First-principles data

elementary step SiCl3N(C(CH3)(NCH3))(CH3)* → SiCl3* + Me-amd* on the silicon-terminated (111) surface of NiSi2, Me-amd: N,N'-dimethylacetamidinate | harmonic transition-state theory on RPBE//rev-vdW-DF2 (remark: only an estimate, as no saddle converged) | log10 of the backward rate constant in s⁻¹ (300 °C, per site at unit coverages) -7.3 | log10 of the reaction probability per collision from the gas (300 °C) -24.0
CH3CHNC(CH3)NC(CH2)CH3 adsorbed at the Ni-terminated (100) face of δ-Ni2Si, with axes b < a < c | detailed balance with unit sticking on rev-vdW-DF2 (remark: this method missed its lab check on binding energies) | log10 of the desorption rate constant in s⁻¹ (200 °C) -11.3 | log10 of the desorption rate constant in s⁻¹ (300 °C) -5.7 | log10 of the desorption rate constant in s⁻¹ (400 °C) -1.7
two-atom system of uncharged He and Tl in free space, lowest-energy state found, with respect to the isolated atoms | scalar-relativistic Hartree-Fock (remark: not checked against measurements) | interaction energy (0.1 Å apart) 9836.6 eV | interaction energy (0.125 Å apart) 6694.8 eV | interaction energy (0.15 Å apart) 4758.6 eV | interaction energy (0.2 Å apart) 2644.2 eV | interaction energy (0.25 Å apart) 1633.3 eV | interaction energy (0.3 Å apart) 1084.8 eV
SiI3 on the Si/Ti-terminated C54 TiSi2(131) surface (a < b < c setting) | optB88-vdW//rev-vdW-DF2 (remark: the same calculation in rev-vdW-DF2 missed its lab check; some starts fell apart, so it may be short-lived) | formation energy (against HI(g), SiH4(g) and H2(g)) -4.93 eV
gas-phase ion-pair formation e⁻ + GeCl3(OiPr) → GeCl3⁻ + OiPr⁺ (rearranged) + e⁻ | PBE0-D3(BJ)//ωB97X-D3(BJ) (remark: not checked against measurements) | thermochemical threshold energy at 0 K 5.42 eV
I2 adsorbed on Si-terminated IrSi(011) (axes b < a < c) | optB88-vdW//rev-vdW-DF2 (remark: the same calculation in rev-vdW-DF2 missed its lab check; some starts fell apart, so it may be short-lived) | adsorption energy (negative if bound) -1.10 eV | formation energy (against HI(g) and H2(g)) -1.14 eV
a-InGaZnO4 obtained at a quenching rate of 3 K ps⁻¹, O atom (bonded to 2 In, 1 Ga and 1 Zn; to 1 In, 1 Ga and 1 Zn without the defect; 3.27 Å from the defect) at interstitial H (charge +1; as a hydroxyl; nearest metals Zn at 2.4 Å, In at 2.7 Å, Zn at 2.9 Å, Ga at 3.0 Å and Zn at 3.0 Å) | LAK on r2SCAN geometries (remark: such values missed their lab check; a learned potential made the glass; includes a lasting rearrangement of the glass) | quadrupole coupling C_Q of ¹⁷O 3.60 MHz
monolayer MoS2 sandwiched between two WS2 monolayers in AbA BcB AbA registry, sites labeled bottom to top, uppercase for anions and lowercase for cations, strained to the same lattice parameter | optB86b-vdW (remark: not checked against measurements) | spacing between the facing atomic planes of layers 1 and 2 (from the bottom) 3.051 Å | spacing between the facing atomic planes of layers 2 and 3 (from the bottom) 3.051 Å
zinc-blende GeSi, indium on the germanium site (In(Ge)), ordered cell, defect charge -1, defect density 1e20 cm⁻³, scattering by free carriers not included | HSE06 (partly with r2SCAN force constants) + T-matrix and Boltzmann transport (remark: the same calculation in r2SCAN missed its lab check on dopants that give free carriers; the real, disordered material conducts heat much less well) | mean phonon-defect scattering rate from the mass change alone (0.5 THz) 0.0033 ns⁻¹ | mean phonon-defect scattering rate from the mass change alone (1 THz) 0.060 ns⁻¹ | mean phonon-defect scattering rate from the mass change alone (1.5 THz) 0.41 ns⁻¹ | mean phonon-defect scattering rate from the mass change alone (2 THz) 2.4 ns⁻¹ | mean phonon-defect scattering rate from the mass change alone (3 THz) 28 ns⁻¹ | mean phonon-defect scattering rate from the mass change alone (4 THz) 16 ns⁻¹
hexagonal YPtIn (P-62m, no. 189), after r2SCAN structural relaxation | r2SCAN with spin–orbit coupling + Boltzmann transport with a constant mean free path (remark: the same calculation in r2SCAN missed its lab check; so anisotropic that a polycrystal's value can lie far from the mean) | apparent carrier density from the size of the mean Hall coefficient at 295 K 1.26 ×10²² cm⁻³ | Hall mobility at 295 K per nm of mean free path 2.73 cm²/(V s)
fcc Ir(111) with an O coverage of 3.9 atoms/nm², randomly deposited and annealed, averaged over 2 independent structures, in-plane cell area 102 Å² | r2SCAN | mean Ir-O bond length between added atoms and the substrate 2.05 Å
loss of one H atom from adsorbed AlH(CH3)2 to the surface, forming Al(CH3)2* and H*, on Al-terminated CuAl2(001) (θ phase) | rev-vdW-DF2 (remark: this method missed its lab check) | activation barrier from the adsorbed reactant 0.45 eV | energy of the transition state relative to the gas-phase reactant -1.08 eV
electron-induced dipolar dissociation of gaseous SiCl(OH) into Cl⁻ and Si(OH)⁺ | ωB97M-V//ωB97X-D3(BJ) (remark: not checked against measurements) | thermochemical threshold energy at 0 K 7.58 eV
the aqueous cleavage of the In-As bond of In(OH)2(H2O)-AsH2 (a cluster model of InAs) by HF2⁻, 3 further explicit waters, etchant at 1 mol/L, a path on which the metal first binds the new group | LC-ωPBE-D3(BJ)/SMD//B3LYP-D4 (remark: this method missed its lab check; the change with temperature is unreliable; the metal has fewer neighbors than in many solids, so may react far more easily than its film; the metal may hold too few waters; ωB97M-V's barriers on metals are below measured ones) | log10 of the Eyring rate per bond in s⁻¹ (80 °C, 1 mol/L of etchant) 1.0
dimerized Si(100) (2×1) with a monolayer of F, one on each dimer atom, Cl atom (bonded to Si of the surface) of reacted BCl3 (split into BCl2F (with F from the slab, with no bond to the surface) and Cl (on Si)), θ = 0.85 nm⁻² | r2SCAN ΔSCF on r2SCAN+rVV10 geometries (remark: its lab check passed, but had no case like this; other products may be lower) | core-level Cl 2p3/2 binding energy (from the vacuum level of the adsorbate-free surface, calibrated to one measured line) 205.17 eV
interstitial H2 molecule in 2:1:2 amorphous In-Ga-Zn oxide (ratio In:Ga:Zn), sites beside voids, averaged | r2SCAN + transition-state theory (remark: a learned potential made the glass; not checked against measurements) | log10 of the lowest-barrier hop's rate per second (charge 0, H2 moves to another place, at 100 °C) 2.5 | log10 of the lowest-barrier hop's rate per second (charge 0, H2 moves to another place, at 250 °C) 5.4 | log10 of the lowest-barrier hop's rate per second (charge 0, H2 moves to another place, at 400 °C) 7.0
native-oxide model for ruthenium consisting of a disordered RuO2 layer on Ru(0001) with 3.8 OH per square nanometre, reaction SiMe3(NMe2) → C5H14NSi* + H* (by C-H scission; SiMe3(NMe2) = (dimethylamino)trimethylsilane), lateral cell area 1.57 nm², under 10 Pa of gas | transition-state theory on r2SCAN+rVV10 (remark: this method missed its lab check on sticking probabilities; a by-product's leaving isn't counted; includes a change of the surface's moments; includes a rearrangement of the surface; one patch of a glass that a learned potential made; with estimated vibrations) | log10 of the net rate per site in s⁻¹, ignoring competing reactions (150 °C) -1.0 | log10 of the net rate per site in s⁻¹, ignoring competing reactions (250 °C) 0.6 | log10 of the net rate per site in s⁻¹, ignoring competing reactions (350 °C) 0.4 | log10 of the net rate per site in s⁻¹, ignoring competing reactions (450 °C) 0.3
aqueous half-reaction [AuCl(H2O)3]²⁺ + 2 e⁻ ⇌ [AuCl(H2O)] + 2 H2O | LC-ωPBE-D3(BJ)/SMD//B3LYP-D4 with no outer waters and a literature proton hydration energy (remark: the same calculation in ωB97M-V/SMD missed its lab check; the method's mean absolute error on like measurements is 0.44 V) | standard reduction potential vs SHE 1.96 V
two-atom system of uncharged Pd and La in free space, lowest electronic state found, head-on collision, vs. center-of-mass energy | scalar-relativistic r2SCAN (remark: not checked against measurements) | distance of closest approach (at 300 eV) 0.972 Å | distance of closest approach (at 1000 eV) 0.722 Å | distance of closest approach (at 3000 eV) 0.524 Å
In-Ga-Zn oxide (amorphous, 2:1:1 metal atomic ratio), O atom (bonded to 2 Ga and 2 Zn; 2.90 Å from the defect) at an O vacancy (charge 0; the missing O was bonded to 1 Ga and 2 Zn; nearest metals Ga at 1.6 Å, Zn at 1.6 Å, Zn at 2.8 Å, Zn at 3.0 Å and Zn at 3.3 Å) | r2SCAN (remark: not checked against measurements; a learned potential made the glass; with the core hole its sign may differ) | initial-state O 1s binding-energy shift (relative to its element's mean in the defect-free film) 0.72 eV | initial-state O 1s binding-energy shift (relative to the same atom without the defect) -0.23 eV
monoclinic gallia, tin–nitrogen complex (Sn(Ga)–N(O)), charge 0, on the O site with 4 Ga at 1.87 to 2.07 Å and the Ga site with 6 O at 1.94 to 2.07 Å, atom: N with 3 Ga at 1.87 to 2.00 Å and 1 Sn at 2.06 Å, part of the defect | HSE06 ΔSCF on r2SCAN geometries (remark: such values missed their lab check) | core-level N 1s binding-energy shift (relative to N on O's site at charge -1) 0.78 eV
4H-silicon carbide (P6_3mc, no. 186), carbon–phosphorus complex (C(i)–P(C)), 4H polytype, charge +1, C1 symmetry, atom: the defect's C, with 1 C, 2 Si and 1 P as neighbours | r2SCAN | single-atom (Einstein) wavenumber (stiffest axis, with all other atoms held) 1027 cm-1 | single-atom (Einstein) wavenumber (middle axis, with all other atoms held) 671 cm-1 | single-atom (Einstein) wavenumber (softest axis, with all other atoms held) 308 cm-1
AbC AcB-stacked antiparallel bilayer PtSe2, stacking listed bottom to top, anions in uppercase, symmetric dual-gate doping, electronic temperature 300 K, fixed atomic positions | rev-vdW-DF2 (remark: not checked against measurements) | share of the carriers on layer 1 from the bottom with 0.3×10¹³ electrons per cm² 0.47 | share of the carriers on layer 2 from the bottom with 0.3×10¹³ electrons per cm² 0.53 | share of the carriers on layer 1 from the bottom with 1×10¹³ electrons per cm² 0.47 | share of the carriers on layer 2 from the bottom with 1×10¹³ electrons per cm² 0.53 | share of the carriers on layer 1 from the bottom with 3×10¹³ electrons per cm² 0.46 | share of the carriers on layer 2 from the bottom with 3×10¹³ electrons per cm² 0.54
amorphous Ta2O5 with 4.7×10¹⁴ OH/cm², reaction [C4H12NSi]* + Ru(tmm)(CO)3 → [C4H12NSi]Ru(tmm)(CO)2* + CO (Ru(tmm)(CO)3 = tricarbonyl(trimethylenemethane)ruthenium) at a full inhibitor layer of bis(dimethylamino)dimethylsilane (bound by SiMe2(NMe2)2 + H* → SiC4H12N* + C2H7N; 3.1 per nm²), lateral cell area 1.27 nm², under 10 Pa of gas | transition-state theory on optB88-vdW//r2SCAN+rVV10 (remark: not checked against measurements; an unconfirmed saddle; one patch of a glass that a learned potential made; the slab has a lower form; with estimated vibrations) | Arrhenius activation energy of the reaction from the adsorbed state (250 °C) 1.66 eV | log10 of the rate constant of the reaction from the adsorbed state in s⁻¹ (250 °C) -3.0 | log10 of the reverse rate constant in s⁻¹ (250 °C) 8.2 | log10 of the reaction probability per collision (250 °C) -16.1
gas-phase dissociative electron attachment e⁻ + Co(CO)2(NO)(NCMe) → Co(CO)2(NO)⁻ + MeCN, NCMe: acetonitrile | B2GP-PLYP-D3(BJ)//ωB97X-D3(BJ) (remark: not checked against measurements) | thermochemical threshold energy at 0 K -0.58 eV
a-In-Zn-O (cation ratio In:Zn = 5:1), O atom (bonded to 2 In and 1 Zn; to 3 In and 1 Zn without the defect; 2.62 Å from the defect) at an O vacancy (charge 0; the missing O was bonded to 4 In; nearest metals In at 2.1 Å, In at 2.2 Å, In at 2.6 Å, In at 2.7 Å and Zn at 3.3 Å) | r2SCAN (remark: not checked against measurements; a learned potential made the glass; the structure isn't a minimum in HSE06; with the core hole its sign may differ) | initial-state O 1s binding-energy shift (relative to its element's mean in the defect-free film) 0.56 eV | initial-state O 1s binding-energy shift (relative to the same atom without the defect) 0.02 eV
gas-phase dissociative ionization e⁻ + Pt(MeCp)Me2 → PtMe2 + MeCp⁺ + 2 e⁻ | r2SCAN-D4//ωB97X-D3(BJ) (remark: not checked against measurements; a ground state's spin is unsure) | thermochemical threshold energy at 0 K 10.07 eV
In-Ga-Zn oxide (amorphous, 2:2:1 metal atomic ratio), O atom (bonded to 1 In, 1 Ga and 2 Zn; 2.98 Å from the defect) at interstitial H (charge -1; as a hydroxyl; nearest metals In at 2.5 Å, In at 2.7 Å, Ga at 2.8 Å, In at 2.8 Å and In at 2.9 Å) | LAK on r2SCAN geometries (remark: such values missed their lab check; a learned potential made the glass; metals trap two of the electrons, and in HSE06 such forms are almost never as stable as charge +1) | quadrupole coupling C_Q of ¹⁷O 2.18 MHz
one Na atom on a perfect, vacancy-free 1H-WS2 ML sheet (freestanding), adsorbed state, relaxed | r2SCAN+rVV10 (remark: the spin state depends on the k-mesh) | Hirshfeld moment of Na 0.00 μB | net spin moment 1 μB
α-aluminium oxide (R-3c, no. 167), vacancy–fluorine complex (V(O)–F(O)), q = +1 | r2SCAN | Bader charge of Al (one atom 3.2 Å from the defect's centre) 2.45 e | Bader charge of O (mean over 3 atoms 3.5 Å from the defect's centre) -1.69 e | Bader charge of O (one atom 3.6 Å from the defect's centre) -1.67 e | Bader charge of O (one atom 3.9 Å from the defect's centre) -1.70 e
reaction PH(SiH3)(g) + e⁻ → PH(g) + SiH3⁻(g) | B2GP-PLYP-D3(BJ)//ωB97X-D3(BJ) (remark: not checked against measurements) | thermochemical threshold energy at 0 K 1.53 eV
gas-phase ion-pair formation e⁻ + PH2(OtBu) → PH(OtBu)⁺ + H⁻ + e⁻ | PBE0-D3(BJ)//ωB97X-D3(BJ) (remark: not checked against measurements) | thermochemical threshold energy at 0 K 10.00 eV